An O atom (bonded to 1 In, 1 Ga and 1 Zn; 2.90 Å from the defect) at an O vacancy holding two H (charge +2; as one H on metal and a hydroxyl; the missing O was bonded to 2 In, 1 Ga and 1 Zn; nearest metals Ga at 1.7 Å, Zn at 2.0 Å, In at 2.6 Å, In at 2.9 Å and Ga at 3.1 Å) in low-density a-InGaZnO₄ (ρ = 5.53 g/cm³) was studied in DFT (r2SCAN) (remark: not checked against measurements; a learned potential made the glass; without the cell's charged background, about 0.2 eV higher per unit of positive charge; with the core hole its sign may differ), where its initial-state O 1s binding energy relative to the average for oxygen in the defect-free film equals 0.05 eV and its initial-state ΔBE(O 1s) vs. the same atom without the defect equals 0.29 eV.